Task: estimate the PBEsol on r2SCAN geometries result for aluminum impurity atoms dissolved in Pd₂Si in P-62m (element-rich limits at μi = μi(pure element) or where a vacancy formation energy reaches zero, other compounds neglected) (remark: the same calculation in r2SCAN missed its lab check).
Answer: equilibrium activation energy for diffusion by the Pd vacancy mechanism, relative to its most stable site (Pd-rich limit) 5.78 eV and Q (V_Pd mechanism, equilibrium, Si-rich, from the most stable site) 1.69 eV